Crystal & Space group & Theory & States at the Fermi level [per eV per atom] \\
\hline
ZrTaTe$_4$ & C2/m & r2SCAN+rVV10 & 0.46 \\
LuNiGe$_2$ & Cmcm & DFT (r2SCAN) & 0.35 \\
Ni2RhPdSi2 & P4mm & DFT (r2SCAN) & 0.32 \\
Pd$_2$AgCd$_3$ & P4/mmm & DFT (r2SCAN) & 0.32 \\
Y$_3$Pt$_4$Al$_2$ & C2/m & DFT (r2SCAN) & 0.51 \\
LaTaB4 & P6/mmm & DFT (r2SCAN) & 0.15 \\
LaAgZnAl & F-43m & DFT (r2SCAN) & 0.35 \\
Nb$_2$Pd$_8$Ge & Immm & DFT (r2SCAN) & 0.42 \\
Y$_5$Si$_4$ & P2$_1$/c & DFT (r2SCAN) & 0.60 \\
Ba$_2$InSn$_3$ & Fmmm & DFT (r2SCAN) & 0.58 \\
Hf$_2$BBi & P6$_3$/mmc & DFT (r2SCAN) & 0.47 \\
Sc3Rh2Si4 & Pnma & DFT (r2SCAN) & 0.40 \\
simple cubic arsenic & - & DFT (r2SCAN) & 0.39 \\
La$_2$Pt$_9$Zn & Cmmm & DFT (r2SCAN) & 0.43 \\
TaNb2WSe8 & Imm2 & r2SCAN+rVV10 & 0.24 \\
ScZrV$_2$Sb$_2$ & I4mm & DFT (r2SCAN) & 0.42 \\
SrAu$_2$GaAl & P4/nmm & DFT (r2SCAN) & 0.42 \\
EuNiB3O7 & Cmme & r2SCAN+U & 0.22 \\
Rh2FeSi & I4/mmm & DFT (r2SCAN) & 0.27 \\
C14 HfAl$_2$ & - & DFT (r2SCAN) & 0.28 \\
VPd6Cu & P4/mmm & DFT (r2SCAN) & 0.92 \\
KPu$_2$F$_8$ & C2/m & r2SCAN+U & 0.76 \\
Zr10Bi7 & P-31m & DFT (r2SCAN) & 0.62 \\
YPt$_6$Cu & P4/mmm & DFT (r2SCAN) & 0.97 \\